Mg2Hg (Pnma) / r2SCAN meta-GGA / crystallographic density D_x: 6.60 g/cm3 / energy above the convex hull of competing phases: -12 meV/atom / cohesive energy of the solid: 1.52 eV per atom / D(E_F): 0.34 per eV per atom
Ca2In2S5 (P-3m1) / r2SCAN+rVV10 / crystallographic density D_x: 3.48 g/cm3 / energy above the convex hull of competing phases: 40 meV/atom / cohesive energy of the solid: 4.28 eV per atom
Zr8Al32C32O (P3m1), no spin / r2SCAN meta-GGA / ΔE_f: -0.4 eV per atom
Cu15CdGa4 (P4/mmm) / GGA-PBEsol / net magnetic moment μ: 0.0 μB per atom
Nb3Ga2 (P4/mbm) / r2SCAN meta-GGA / crystallographic density D_x: 8.30 g/cm3 / energy above the convex hull of competing phases: -34 meV/atom / cohesive energy of the solid: 5.44 eV per atom / D(E_F): 0.37 per eV per atom
Cr8HfTi7F48 (I4/mmm) / r2SCAN+U / V/N: 16 Å3/atom
Ag2BeSiTe4 (I-4) / a search for surface states (r2SCAN+rVV10) / calculated band gap narrowing due to unoccupied surface states: 0.63 eV / calculated extent of occupied surface states into the band gap: 0.12 eV / calculated energy range of the band gap covered by surface states: 0.75 eV
Lu4Al2O9 (P21/c) / PBE0 / ΔE_f: -3.5 eV per atom